Formula  Symmetry  Functional  Computed E_gap [eV]  expt.
silver sulfide  P212121  HSE06  0.08  Ag2S (α): band gap 1.0 eV (approximate)
Zn2VO4  Imma  HSE06  2.94  -